Simulation summary

We ran DFT-r2SCAN on MoNiGa (I4mm) and found that its density is 9.413 g/cm³, its mean distance to the nearest neighbour is 2.512 Å, its lattice constant a is 2.771 Å, its lattice constant c is 10.31 Å and its mean distance from the Mo site to its 14 nearest neighbours is 2.798 Å.
When MgZn₂CdTe₄ (Pm) is calculated with DFT-r2SCAN, the density is 5.129 g/cm³, the mean distance to the nearest neighbour is 2.692 Å, the lattice constant a is 7.701 Å, the lattice constant b is 4.456 Å, the lattice constant c is 7.772 Å and the β of the conventional cell is 109.2 °.
We ran DFT-r2SCAN on ordered Cd₀.₅Hg₀.₅Te (P4̄m2) (periodic 3/3 multilayer) and found that its density is 6.667 g/cm³, its mean distance to the nearest neighbour is 2.841 Å, its lattice constant a is 4.651 Å, its lattice constant c is 19.62 Å, its mean distance from Cd to its 4 nearest neighbours is 2.840 Å and its mean distance from Hg to its 4 nearest neighbours is 2.846 Å.
We ran DFT-r2SCAN on Ta₃Mn₃Ir₃AlTl₂ (Imm2) and found that its density is 15.61 g/cm³, its mean distance to the nearest neighbour is 2.634 Å, its lattice constant a is 4.405 Å, its lattice constant b is 13.24 Å, its lattice constant c is 6.275 Å and its mean distance from Al to its 8 nearest neighbours is 2.619 Å.